At the r2SCAN meta-GGA level, the (001) surface plane of monoclinic C<sub>2</sub>HfN<sub>3</sub>Ti<sub>4</sub> (space group C2/m) (19.3 Å film) shows a theoretical band gap E<sub>g</sub> of 0.00 eV.
According to r2SCAN meta-GGA, Se-site As (site 2 of 3) in monoclinic Cd<sub>6</sub>S<sub>2</sub>Se<sub>3</sub>Te (space group Cm) (1 in 9) has an a-axis length of 16.04 Å, a b of 4.275 Å, a c-axis lattice parameter of 10.38 Å, an average distance from the dopant site to its 4 nearest neighbors of 2.581 Å and a per-atom volume change ΔV/V<sub>0</sub> of -0.230 %.
At the r2SCAN meta-GGA level, the (10-10) surface of Sc2Fe3Cu (space group P63/mmc) (12.5 Å film) shows a work function of 3.34 eV.
According to optB88-vdW, PdSeO3 (space group C2/m) (remark: doubtful: differences from other cells or methods may come from unequal k-meshes, smearings or other settings) has a hole effective mass (harmonic mean over directions) of 2.959 m0.
According to HISS, the (11-20) surface of GaAl3P2As2 (space group P3m1) (7.9 Å film) has an E<sub>vac</sub> − E<sub>CBM</sub> of 3.59 eV.
According to vdW-DF-cx, the (0001) surface plane of hexagonal Ni<sub>3</sub>W (space group P6<sub>3</sub>/mmc) (8.4 Å film) has a density of electronic states g(E) within roughly 0.2 eV on either side of the Fermi level of 0.752 states/eV per atom.
At the HSE06 hybrid DFT level, HfTiPd (space group Pnma) shows a theoretical band gap E<sub>g</sub> of 0.00 eV.
At the HSE06 hybrid DFT level, Mn6Al19Ga (space group Cm) shows a density of electronic states g(E) within roughly 0.4 eV on either side of the Fermi level of 0.318 states/eV per atom, a spin polarisation near the Fermi level of -14.22 % and a maximum local spin moment of 3.159 μB.
According to DFT (PBEsol), Ge-site As (next to 2 Ge, 3 Si and 5 W) in triclinic ordered W<sub>0.8</sub>Mo<sub>0.2</sub>GeSi (space group P1) (1 in 10) has a substitution energy of 0.35 eV.
According to r2SCAN+SOC, the (101) surface plane of tetragonal CuPt<sub>5</sub>W<sub>4</sub> (space group P4/mmm) (10.8 Å film) has a theoretical band gap E<sub>g</sub> of 0.00 eV.
According to MACE-MPA-0+D3(BJ) (machine-learned potential), a neutral As interstitial in rhombohedral ordered In<sub>0.25</sub>Ga<sub>0.75</sub>P<sub>0.5</sub>As<sub>0.5</sub> (space group R3m) (48-atom cell, from the pure elements) has a defect formation enthalpy ΔH<sub>f</sub> of 2.25 eV.
At the DFT (PBEsol) level, Sn3Si6C (space group Imm2) (remark: without LO-TO splitting) shows a highest Γ-point phonon frequency of 487 cm-1.
According to r2SCAN meta-GGA, the (100) surface plane of tetragonal As<sub>2</sub>Pd<sub>7</sub>Zr (space group I4/mmm) (8.1 Å film) has a density of electronic states g(E) within roughly 0.2 eV on either side of the Fermi level of 0.453 states/eV per atom.
At the HSE06 hybrid DFT level, the (100) surface plane of orthorhombic HfO<sub>8</sub>SiTi<sub>2</sub> (space group Cmm2) (9.6 Å film) shows a specific surface energy of 0.90 J/m².
According to HISS, the (010) surface plane of monoclinic AlCuSeTe (space group Cc) (16.3 Å film) has an E<sub>vac</sub> − E<sub>CBM</sub> of 3.67 eV.
According to DFT (PBEsol), Zr substituting for Ti in TiNb2 (space group I4/mmm) (1 in 9) has a substitution energy of 0.11 eV.
According to MACE-MPA-0 (machine-learned potential), LaRuFeSi2 (space group I-4m2) has an elastic stiffness constant C<sub>44</sub> of 74.09 GPa, a Poisson's ratio (Voigt–Reuss–Hill average) of 0.257, a longitudinal wave velocity of the polycrystalline aggregate of 5.591 km/s, a speed of sound (shear waves, polycrystal) of 3.199 km/s and a Debye temperature Θ<sub>D</sub> from the average sound velocity of 410.1 K.
At the r2SCAN meta-GGA level, Cu-site Ni (site 1 of 4) in trigonal Au<sub>2</sub>Cu<sub>4</sub>PdSn<sub>5</sub> (space group P3m1) (1 in 12) shows a density of electronic states g(E) within roughly 0.4 eV on either side of the Fermi level of 0.400 states/eV per atom.
At the r2SCAN meta-GGA level, Mo3IrPt2 (space group P2/m) shows an enthalpy of formation of -0.36 eV per atom.
According to r2SCAN meta-GGA, a neutral Ge vacancy defect (next to 3 Hf and 6 Pt) in trigonal GeHfPt (space group P31m) (27-atom cell) has an average nearest-neighbor outward relaxation at the defect site of -0.155 Å and a maximum host-atom displacement of 0.387 Å.
According to r2SCAN meta-GGA, a neutral O interstitial in monoclinic AlGe<sub>2</sub>O<sub>7</sub>Y (space group C2) (33-atom cell, from the pure elements) has a defect formation enthalpy ΔH<sub>f</sub> of 1.29 eV.
According to r2SCAN meta-GGA, tetragonal CoPdPt<sub>2</sub> (space group P4/mmm) has a magnetic moment per atom of 0.77 μB per atom.
According to HSE06 hybrid DFT, tetragonal Al<sub>4</sub>CoRh<sub>5</sub> (space group P4/mmm) (remark: doubtful: it includes the strain energy of another functional's geometry) has an enthalpy of formation of -1.15 eV per atom.
At the DFT (PBEsol) level, the (100) surface plane of monoclinic ordered In<sub>0.4</sub>Ga<sub>0.4</sub>Al<sub>0.2</sub>N (space group C2) (11.1 Å film) shows a valence band maximum below the vacuum level of 4.27 eV.
According to HSEsol, O-site P (next to 2 Zr) in Ruddlesden-Popper Ba<sub>2</sub>O<sub>4</sub>Zr (1 in 20) (remark: doubtful: the cells may be in different spin or electronic states, so their differences needn't come from the stated change) has a theoretical max. energy gap near E<sub>F</sub> of 1.834 eV and a theoretical HOMO-LUMO gap of 1.242 eV.
At the r2SCAN meta-GGA level, the (100) surface of Y2Pd2Au (space group P4/mbm) (14.8 Å film) shows a specific surface energy of 1.23 J/m².
According to r2SCAN meta-GGA, neutral Ga on the As site (site 2 of 8) in monoclinic ordered In<sub>0.5</sub>Ga<sub>0.375</sub>Al<sub>0.125</sub>As (space group Pm) (32-atom cell) has an average nearest-neighbor outward relaxation at the defect site of 0.003 Å and a maximum host-atom displacement of 0.129 Å.
At the HSE06 hybrid DFT level, Fe5NiB6 (space group Amm2) shows a density of electronic states g(E) within roughly 0.4 eV on either side of the Fermi level of 0.258 states/eV per atom, a spin polarisation near the Fermi level of -34.98 % and a maximum local spin moment of 2.435 μB.
According to DFT (PBEsol), the (010) surface plane of monoclinic ordered In<sub>0.5</sub>Ga<sub>0.5</sub>P<sub>0.5</sub>Sb<sub>0.5</sub> (space group Cm) (10.6 Å film) has an E<sub>vac</sub> − E<sub>CBM</sub> of 4.16 eV.
According to HSE06 hybrid DFT, the (101) surface plane of tetragonal CoNi<sub>5</sub> (space group P4/mmm) (4.8 Å film) (remark: doubtful: the cells may be in different spin or electronic states, so their differences needn't come from the stated change) has a magnetic moment per atom of 1.14 μB per atom.
According to PET-OMat-S (machine-learned potential), a neutral Ag interstitial in monoclinic AgAuBaSe<sub>4</sub>Sn (space group C2) (32-atom cell, from the pure elements) has a defect formation enthalpy ΔH<sub>f</sub> of 0.93 eV.
According to r2SCAN+rVV10, Co-site Fe (site 2 of 2) in tetragonal Co<sub>4</sub>CuPt<sub>5</sub> (space group P4/mmm) (25% Fe) has a density of electronic states g(E) within roughly 0.4 eV on either side of the Fermi level of 0.716 states/eV per atom, a spin polarisation near the Fermi level of -54.55 %, a total spin moment per cell of 11.09 μB and a maximum local spin moment of 3.285 μB.